Calculated properties

[a mean-field microkinetic model on optB88-vdW//rev-vdW-DF2 (worse than guessing on published processes)] thermal ALD of Ru on Ru(10-15) from Ru(N,N'-dimethylacetamidinate)2(CO)2, followed by H2, doses: 10 Pa for 2 s then 100 Pa for 10 s, with 5 s purges, Me-amd: N,N'-dimethylacetamidinate (remark: this model missed its lab check; every site acts as a step edge in the model; the precursor already loosens a ligand as it lands; the model has no sink for the precursor's carbon, so any that stays limits growth; self-limited growth; not yet steady; growth that counts as self-limited may still rise with the dose): net Ru growth per cycle at 100 °C = 0.27 atoms/nm²